Calculated properties

N on O's site in amorphous In-Ga-Zn oxide (In:Ga:Zn = 2:3:1), at an O site originally bonded to Ga at 1.83 Å, Ga at 1.87 Å, In at 2.16 Å; HSE06 (relaxed in HSE06) (remark: a learned potential made the glass; not checked against measurements, and a related check on crystals missed; one site in one model); energy of reaction of ½N2 with the oxygen vacancy of charge 0 to give a filled site of charge -1 (Fermi level at the bottom of the conduction band, negative if energetically favourable) -0.27 eV; energy of reaction of ½N2 with the oxygen vacancy of charge +2 to give a filled site of charge -1 (Fermi level at the bottom of the conduction band, negative if energetically favourable) -0.29 eV